First-principles data

compound & case & theory & remark & BE(Ta 4f7/2) relative to the Fermi edge with single-line experimental calibration [eV] \\
\hline
bare cubic TaN(100), distorted & surface Ta atom (bonded to 3 N, and to N of the adsorbate; level with the adsorbate-free surface's top heavy atom) beside reacted NF3 (split into N (on Ta) and 3 × F (on Ta)), coverage 0.65 per nm² & RPBE ΔSCF on r2SCAN+rVV10 geometries & its lab check passed, but had no case like this; the thin slab distorts; the surface is metastable, as it has a lower form; the slab is probably too thin, so it may be 0.4 eV off; its calibration, in a metal, may not carry over; other products may be lower & 23.48 \\